First-principles data

PET-MAD-S 1.6 (machine-learned potential) gives Ti2Si [I4/mcm] a formation energy per atom of -0.71 eV atom⁻¹. MS2 predicts that Cu₃Au₃Ga₂ [#69] (remark: doubtful: it includes the strain energy of another functional's geometry) has a formation energy per atom of -0.11 eV atom⁻¹.